L12 LaPb3 (Pm-3m) / PBE+D3(BJ) / density of states within about 0.4 eV of the Fermi energy: 0.578 states/eV per atom / G_VRH: 25.57 GPa / Young's modulus (Voigt–Reuss–Hill average): 66.21 GPa / C11: 76.91 GPa / C12: 42.25 GPa / C44: 33.18 GPa
cubic Si4GeC3 (P-43m), N replacing Ge, 1 in 4 / PET-OMAD-S (machine-learned potential) / substitution energy E_sub: -4.3 eV